Calculated properties

When a neutral Pt interstitial in Pt2NiCuAl6 (P3m1) (30-atom cell, from the pure elements) is calculated with r2SCAN+SOC, the E_form is -1.7 eV.